Calculated properties

At the DFT-r2SCAN level, CdKBO₃ (P6₃/mmc, hexagonal) shows a distance to the next valence band of 0.00 eV.